Calculated properties

[DD-r²SCAN] 4H-SiC (space group P63mc, No. 186), complex of aluminum at the silicon position and a carbon vacancy defect, in its lowest form at each charge (remark: not checked against measurements): lowest eigenvalue of the elastic dipole tensor in charge state 0 (positive for lattice expansion) = -3.4 eV, intermediate eigenvalue of the elastic dipole tensor in charge state 0 (positive for lattice expansion) = -1.4 eV, highest principal component of the elastic dipole tensor, P_max (charge state 0, positive for expansion of the host) = 11.7 eV
[DFT (r2SCAN)] AlN, complex of scandium at the aluminum position and yttrium at the aluminum position, in its lowest form at each charge (remark: not checked against measurements): lowest eigenvalue of the elastic dipole tensor in charge state 0 (positive for lattice expansion) = 18.0 eV, intermediate eigenvalue of the elastic dipole tensor in charge state 0 (positive for lattice expansion) = 29.5 eV, highest principal component of the elastic dipole tensor, P_max (charge state 0, positive for expansion of the host) = 30.2 eV
[DD-r²SCAN] corundum (Al2O3), complex of germanium at the aluminum position and an oxygen interstitial, in its lowest form at each charge (remark: the pair may not be bound; not checked against measurements): lowest of the three principal elastic dipole components, charge +1, Fermi level pinned to the VBM (positive = lattice dilation) = 10.9 eV, intermediate principal value of the force dipole tensor (elastic dipole, positive for dilation of the crystal) in the +1 charge state, E_F at the valence band top = 15.2 eV, maximum eigenvalue of the elastic dipole tensor P_ij for q = +1 and E_F = E_VBM (positive = expansive) = 20.4 eV